Within HSE06 hybrid DFT, MgGa2SiN4 (I-42m, tetragonal) is found to have a computed band gap of 4.19 eV.
A sheet of CoTeMoO6 (P21212) (1 layer) was studied in r2SCAN meta-GGA (remark: not the ground state), where its computed band gap equals 1.66 eV.